RPBE run on Al3V (I4/mmm), Al on V's site paired with one V vacancy, D022 structure (remark: the same calculation in r2SCAN missed its lab check on diffusion in compounds; uses lower magnetic states in which it wasn't relaxed) finished: effective defect formation energy in the stoichiometric compound at 300 °C = 2.93 eV
transition-state theory on HSE06-D3(BJ)//r2SCAN+rVV10 run on amorphous Ta2O5 surface with an OH density of 4.7 nm⁻², reaction O-H* + Ru(tmm)(CO)3 → O-Ru(CO)3(tmm·H)* (Ru(tmm)(CO)3 = tricarbonyl(trimethylenemethane)ruthenium) at a full inhibitor layer of bis(dimethylamino)dimethylsilane (bound by SiMe2(NMe2)2 + H* → SiC4H12N* + C2H7N; 3.1 per nm²), less one molecule per cell,, lateral cell area 1.27 nm², under 10 Pa of gas (remark: not checked against measurements; from a constrained structure, not a true saddle; one patch of a glass that a learned potential made; the slab has a lower form; with estimated vibrations) finished: Arrhenius Ea of the reaction from the adsorbed state at 250 °C = 1.11 eV, log10 of the first-order rate constant for reaction of the adsorbed species, in s⁻¹, at 250 °C = 2.2, log kb (base 10, backward reaction, s⁻¹) at 250 °C = 5.3, base-10 logarithm of the per-site forward rate in s⁻¹ at 250 °C, assuming no reverse reaction = -6.9